Simulation summary

Formula & Symmetry & Case & Theory & Remark & Surface energy σ [J m⁻²] \\
\hline
CuAu-ordered GaSb$_{0.5}$As$_{0.5}$(112) & - & - & DFT (r2SCAN) & - & 0.58 \\
CuSbSe(001) & Pbcn, no. 60 & - & DFT (r2SCAN) & - & 0.36 \\
Ca2NdRuO6 & Pc & (111) surface & DFT (r2SCAN) & - & 1.29 \\
Pr-Sn compound PrSn$_2$ & Cmmm, no. 65 & (010) face & r2SCAN+rVV10 & - & 0.96 \\
ordered Ga$_{0.2}$Al$_{0.8}$Sb(152) & Imm2, no. 44 & - & DFT (r2SCAN) & - & 0.64 \\
Cu3MgFe2O8 & R-3m & (01-12) surface & DFT (r2SCAN) & - & 1.26 \\
SrLaNiRuO$_6$(110) & Pc, no. 7 & - & DFT (r2SCAN) & may be polar & 1.47 \\
scandium iron boride Sc$_3$Fe$_7$B$_2$ & R$\bar{3}$m, no. 166 & (01$\bar{1}$5) face & DFT (r2SCAN) & - & 2.31 \\
calcium titanium oxide CaTi$_2$O$_4$ & Cmcm, no. 63 & (130) face & DFT (PBEsol) & - & 1.03 \\
Cu6Ga5 & Cm & (401) surface & DFT (r2SCAN) & - & 0.79 \\
BaGe7P12 & R-3 & (12-32) surface & DFT (r2SCAN) & perhaps lowered by a distortion & 0.04 \\
γ-trititanium pentoxide(10$\bar{1}$) & C2/c, no. 15 & - & DFT (r2SCAN) & - & 1.11 \\
zirconium monoboride(0001) & R$\bar{3}$m, no. 166 & - & DFT (r2SCAN) & - & 1.76 \\
potassium pentafluorobismuthate(III) & Pnma, no. 62 & (210) face & r2SCAN+rVV10 & - & 0.33 \\
L21 Ru$_2$TiGe(110) & - & - & DFT (r2SCAN) & - & 2.42 \\
strontium tungsten nitride SrWN$_3$ & P1, no. 1 & (01$\bar{1}$) face & DFT (r2SCAN) & may be polar & 1.25 \\